DFT results

When an O atom (bonded to 3 Hf at 2.00 to 2.12 Å; 2.6 Å from the defect's centre; 4.5 Å into the amorphous HfO2 from the SiO2/HfO2 interface nearest the channel's upper face) at an O vacancy (charge +2; 3.5 Å into the amorphous HfO2 from the SiO2/HfO2 interface nearest the channel's upper face) in a stack of (001) silicon with HfO2 over an interlayer of SiO2 is calculated with HSE06 ΔSCF (remark: atoms' shifts narrowly missed their lab check; one small model of the interface; atoms move off their sites; the defect has rebonded away from its first site; a final state kept from drawing electrons into an empty level; includes this model's interface dipole), the O 1s core-level shift relative to the mean binding energy inside the defect-free amorphous SiO2 on the channel's upper face is -1.38 eV. When an O atom (in C3NiO3; bonded to C; one of 3 alike) of the adsorbed product of the step Ni(CO)4 → Ni(CO)3* + CO on hydroxylated α-Al2O3(0001) (15.3 bridging OH/nm²) (coverage 0.73 per nm²) is calculated with HSE06 ΔSCF on r2SCAN+rVV10 geometries (remark: not checked against measurements; the product may have lower forms; less sure, as electrons probably drifted into a level that the hole pulls down), the O 1s BE shift (reference: O attached to C in Ni(CO)4 vapor) is -2.07 eV. We ran PBEsol ΔSCF on HSE06 geometries on an O atom (bonded to 4 Al at 1.75 to 2.23 Å; 2.5 Å from the defect's centre; 3.3 Å into the amorphous Al2O3 from the interface) at interstitial O (charge -2; 1.8 Å into the amorphous Al2O3 from the interface) in a stack of a-Al2O3/a-InGaZnO4 stack (remark: atoms' shifts narrowly missed their lab check; one small model of the interface; includes a wider rearrangement of the stack; atoms move off their sites) and found that its O 1s core-electron binding energy shift (ΔCEBE), zeroed at the interior average of the amorphous Al2O3 film without the defect is -0.49 eV, its ΔE_init(O 1s) relative to the mean binding energy inside defect-free a-Al2O3 is -0.40 eV and its screening contribution to the O 1s binding-energy shift with respect to the average inside the a-Al2O3 without the defect is -0.09 eV. We ran HSE06 ΔSCF on r2SCAN geometries on a random atom in a-In–Ga–Zn–O with cation ratio In:Ga:Zn = 1:4:1 (defect-free) (remark: not checked against measurements; a learned potential made the glass) and found that its O 1s BE shift vs. the defect-free film's O mean (average of the 3 sites with 1 In, 2 Ga, and 1 Zn nearest neighbors) is 0.30 eV, its O 1s BE shift vs. the defect-free film's O mean (average of the 4 sites with 1 In, 1 Ga, and 1 Zn nearest neighbors) is -0.54 eV, its mean Zn 2p binding energy of 16 sites minus that of all Zn atoms in the defect-free film is -0.04 eV, its Zn 2p core-level shift (CLS) from the mean Zn 2p BE of the defect-free film, minimum across 16 sites is -0.62 eV, its highest of 16 site-resolved zinc 2p binding-energy shifts, with the zinc mean in the defect-free film taken as zero is 0.66 eV and its 1σ spread of the Zn 2p core-level binding-energy shift over 16 sites is 0.34 eV. We ran PBEsol ΔSCF on r2SCAN+rVV10 geometries on an O atom (bonded to H and C, and to La of the surface; donating an H bond to O) of intact adsorbed iPrOH on bare h-La2O3(0001) (coverage 0.83 per nm²) (remark: its lab check passed, but had no case like this; the substrate's O line converged slowly; a little less sure, as it converged slowly) and found that its O 1s chemical shift referenced to the substrate's own O 1s line is 3.29 eV. We ran HSE06 ΔSCF on an O atom (bonded to 2 Al at 1.81 to 1.92 Å and 2 Zn at 1.98 to 2.17 Å; 3.4 Å from the defect's centre; at the interface) at N on O's site with added H (charge 0; 1.7 Å into the amorphous InGaZn4O7 from the interface) in a stack of amorphous Al2O3 on amorphous InGaZn4O7 (remark: atoms' shifts narrowly missed their lab check; one small model of the interface) and found that its O 1s binding energy shift with respect to the same atom without the defect is 0.10 eV. We ran r2SCAN ΔSCF on an Y_{Sn}-Y_{Sn} pair in romarchite (stannous oxide) (charge +2, atom: O with 2 Y at 2.12 to 2.19 Å, 1 Sn at 2.20 Å and 1 O at 2.70 Å, part of the defect) (remark: such values missed their lab check) and found that its O 1s BE shift vs. pristine crystal is -0.13 eV, its O 1s BE shift due to initial-state effects, relative to the perfect lattice is -0.45 eV and its screening contribution to the O 1s binding-energy shift with respect to the pristine crystal is 0.32 eV. We ran LAK ΔSCF on r2SCAN geometries on an O atom (neighbours Zn at 2.07 Å (which has 4 O), Zn at 2.12 Å (4 O), In at 2.16 Å (5 O), In at 2.20 Å (5 O); 3.0 Å from the defect) at an O vacancy holding one H (charge +1; as H on metal; the missing O was bonded to 1 In and 3 Zn; nearest metals Zn at 1.9 Å, Zn at 2.0 Å, In at 2.3 Å, Zn at 2.6 Å and Zn at 3.4 Å) in amorphous InZnO_x (In/Zn = 1/2) (remark: not checked against measurements; a learned potential made the glass; without the cell's charged background, about 0.2 eV higher per unit of positive charge) and found that its O 1s core-level binding energy shift relative to the O average in the defect-free film is -0.26 eV. We ran LAK ΔSCF on r2SCAN geometries on an O atom (neighbours Ga at 1.83 Å (which has 4 O), Ga at 1.90 Å (4 O), Ga at 2.12 Å (4 O); 2.57 Å from the defect) at interstitial H (charge -1; as H on metal; nearest metals Ga at 1.5 Å, Zn at 2.1 Å, Ga at 2.7 Å, Zn at 2.9 Å and Ga at 3.1 Å) in amorphous GaZnO_x (Ga/Zn = 1/1) (remark: not checked against measurements; a learned potential made the glass; usually not the lowest form at this charge; includes a lasting rearrangement of the glass; without the cell's charged background, about 0.2 eV higher per unit of positive charge) and found that its O 1s core-level binding energy shift relative to the O average in the defect-free film is 0.26 eV. When an O atom (in C6H18N3O3Ti; bonded to 2 O) of the adsorbed product of the step O-Ti(NMe2)3* + O3 → O-Ti(NMe2)2(NMeCH2-OOOH)* (earlier: Ti(NMe2)4 binds at O-H and loses NMe2 as HNMe2) on hydroxylated anatase TiO2(001), with 4.7 terminal OH per nm² (coverage 0.78 per nm²) is calculated with r2SCAN ΔSCF on r2SCAN+rVV10 geometries (remark: not checked against measurements; the real surface's full reconstruction is left out; the product may have lower forms; less sure, as electrons probably drifted into a level that the hole pulls down), the core-level shift of O 1s with respect to the O bonded to 2 O in gaseous O3 is -7.19 eV and the final-state effect on the O 1s binding-energy shift with respect to O bonded to 2 O in gaseous O3 is -2.92 eV. When an added O atom (bonded to 1 Si at 1.61 Å and 1 Al at 1.75 Å with an angle of 133°; 0.4 Å into the amorphous SiO2 from the interface) at interstitial O (charge 0; 0.4 Å into the amorphous SiO2 from the interface) in a stack of amorphous Al2O3 on amorphous SiO2 is calculated with PBEsol ΔSCF on HSE06 geometries (remark: atoms' shifts narrowly missed their lab check; one small model of the interface; includes a wider rearrangement of the stack; atoms move off their sites; a lower structure may be missing; includes this model's interface dipole), the O 1s core-electron binding energy shift (ΔCEBE), zeroed at the interior average of the amorphous Al2O3 film without the defect is -0.25 eV, the ΔE_init(O 1s) relative to the mean binding energy inside defect-free a-Al2O3 is -0.41 eV and the screening contribution to the O 1s binding-energy shift with respect to the average inside the a-Al2O3 without the defect is 0.16 eV. We ran PBEsol ΔSCF on r2SCAN geometries on Ta on Zr's site next to a vacancy of Zr in monoclinic ZrO2 [P21/c] (charge -3, atom: O with 2 Zr at 1.93 to 2.01 Å, 2.1 Å from the defect) (remark: such values missed their lab check) and found that its O 1s XPS chemical shift vs. the equivalent site in the defect-free crystal is -1.29 eV and its O 1s BE shift referenced to the mean over O sites in the pristine host is -1.51 eV.